First-principles data

According to HSE06 hybrid DFT, BaCaAg<sub>2</sub>AsP (C2/m) (remark: doubtful: it includes the strain energy of another functional's geometry) has an energy of mixing from BaCaAg2As2 and BaCaAg2P2 in the P-3m1 structure of 1.894 meV/atom.